Formula  System  Functional  Remark  Initial-state Zn 1s core-level shift (CLS) from the mean Zn binding energy in the defect-free film [eV]  Zn 1s binding energy shift without final-state effects, relative to the same atom in the absence of the defect [eV]
non-crystalline In-Zn oxide of metal composition In:Zn = 1:3  Zn atom (bonded to 5 O; 3.64 Å from the defect) at an O vacancy holding one H (charge +1; as H on metal; the missing O was bonded to 1 In and 3 Zn; nearest metals Zn at 1.9 Å, Zn at 2.0 Å, In at 2.3 Å, Zn at 2.4 Å and Zn at 3.1 Å)  r²SCAN  not checked against measurements; a learned potential made the glass; without the cell's charged background, about 0.2 eV higher per unit of positive charge; with the core hole its sign may differ  -0.21  0.01